Simulation summary

- La2Ni7 (space group R-3m): r2SCAN crystal density 8.66 g/cm³, energy above the lowest-energy combination of other phases -5 meV atom⁻¹, atomization energy per atom 4.75 eV atom⁻¹, total DOS at the Fermi energy 0.66 per eV per atom [experiment: La2Ni7 (Ce2Ni7 type, P63/mmc): density = 8.345 g/cm³ (single crystal, 293 K, X-ray density, single-crystal X-ray diffraction)]